compound, case, method, remark, result
clean (100)-oriented TiN surface, "reaction Mo(MeCp)(CO)2(NO) → O* + C8H7MoNO2* (Mo(MeCp)(CO)2(NO) = dicarbonyl(methylcyclopentadienyl)(nitrosyl)molybdenum) at a full inhibitor layer of butanethiol (bound by BuSH → C4H9S* + ½ H2; 5.6 per nm²), less one molecule per cell,, 1.78 nm² of surface per supercell", rev-vdW-DF2//r²SCAN+rVV10, not checked against measurements; the reference layer relaxed to a lower form, reaction energy (from the separated reactants to the adsorbed products) 0.59 eV
(2×1) Si0.5Ge0.5(100) with one hydrogen atom chemisorbed on each atom of the surface dimers, "etch step (*Ge)2(*SiH)GeH + Cl(g) → (*Ge)2(*SiH)Ge• + HCl(g) (Cl• taking H), simulation box with 1.22 nm² in-plane area", r²SCAN+rVV10, not checked against measurements; one random arrangement of the alloy; without the halogen atom's spin-orbit coupling, "reaction energy (from the separated reactants to the separated products) -1.40 eV; reaction energy (from the separated reactants to the adsorbed products, before desorption) -1.62 eV"
decomposition of surface-bound MoO(OH)Br2 to surface-bound MoO2Br2 and hydrogen adatom on Mo(110), -, optB88-vdW//rev-vdW-DF2, this method puts whole depositions too far uphill, reaction energy (each species adsorbed separately) -1.03 eV
conversion of adsorbed CH2CH(CH)O and adsorbed oxygen into adsorbed CH2CH(C)O and adsorbed OH on Rh(211), -, r²SCAN+rVV10//rev-vdW-DF2, not checked against measurements; the slab's lower magnetic state isn't used, reaction energy (each species adsorbed separately) -0.58 eV
reaction Ru(Me-amd)* + O* → Ru* + CH3NC(CH3)(O)NCH3* on Ru(10-15), "Me-amd: N,N'-dimethylacetamidinate", r²SCAN+rVV10//rev-vdW-DF2, this method puts whole depositions too far uphill, reaction energy (each species adsorbed separately) 1.14 eV
decomposition of surface-bound C2H4 to surface-bound CH2CH and hydrogen adatom on Ir(211), -, rev-vdW-DF2, not checked against measurements, reaction energy (each species adsorbed separately) -0.37 eV
a-SiO2 (4.1 OH/nm²), "reaction O-H* + HBpin → O-B(pin)* + H2 (HBpin = pinacolborane), 1.45 nm² of surface per supercell", r²SCAN+rVV10, not checked against measurements; one patch of a glass that a learned potential made; the slab has a lower form, reaction energy (from the separated reactants to the adsorbed products) -1.01 eV; reaction energy (from the separated reactants to the separated products) -0.94 eV; desorption energy of the gaseous product 0.06 eV
reaction Rh(Cp)* → Rh(cyclo[CCHCHCHCH])* + H* on Al/Rh-terminated RhAl(110), -, optB88-vdW//rev-vdW-DF2, this method puts whole depositions too far uphill, reaction energy (each species adsorbed separately) 0.84 eV